First-principles data

At the HSE06 level, a (11-20)-oriented surface of ordered AlAs0.5Sb0.5 [P3m1] (10.4-Å-thick slab) shows a calculated band gap of 1.71 eV.
At the r2SCAN level, a (110) film of aluminum nitride (AlN) (about 9 Å thick, with indium in place of the outermost aluminum) shows a calculated band gap of 0.00 eV.